Simulation summary

With PBEsol, we obtain for GaBAs2 (R3m) a volume per atom of 18.2 Å³ per atom.
Calculations on ordered NaIn0.5Al0.5 (I-4m2, #119) with PET-MAD-S 1.6 (machine-learned potential) yield a volume per atom of 22.5 Å³ per atom.
With PBE, we obtain for a neutral missing Al atom in AlN (I4/mmm, #139) (under -2% of biaxial strain in the (001) plane, 32-atom cell) (remark: doubtful: the moment doesn't fit the electron count, so bands are partly filled on this k-mesh) a net spin magnetisation per cell of 0.775 μ_B and a largest local magnetic moment (spin contribution) of 0.041 μ_B.
With PBEsol, we obtain for a neutral missing N atom (site 3 of 4) in ordered Ta0.375Nb0.625N (Pm, #6) (32-atom cell, from the pure elements) a formation energy E_f of 3.05 eV.
Calculations on the (11-20) ferroelectric LiNbO3 surface (R3c, #161) (7.7 Å film) with HSE06@PBE yield an IP of 8.33 eV.
With PET-OMAD-S (machine-learned potential), we obtain for Pt2GeSi (Pmc21) a volume per atom of 15.5 Å³ per atom.
Calculations on the (100) ordered Hf0.5Ti0.5Si surface (Pmn21, #31) (5.5 Å film) with r2SCAN yield a DOS within ~0.2 eV of E_F of 0.448 states/eV per atom.
Calculations on the (001) C54 TiSi2 surface (8.5 Å film) with r2SCAN (remark: doubtful: it includes the strain energy of another functional's geometry) yield an E_surf of 2.01 J m⁻².